DFT results

| Compound | Functional | Remark | μh along c (tetragonal, trigonal or hexagonal) [cm²/Vs] | Hole mobility along the highest-mobility axis (full matrix elements) [cm²/Vs] | Basal-plane hole mobility (tetragonal, trigonal or hexagonal crystal) [cm²/Vs] |
|---|---|---|---|---|---|
| rhombohedral Al4C3 | PBEsol, with HSE06's band energies | not converged | 16 | 23 | 23 |